First-principles data

## lanthanum yttrium oxide (P3̄m1)
r²SCAN results
average volume per atom: 15 Å³ per atom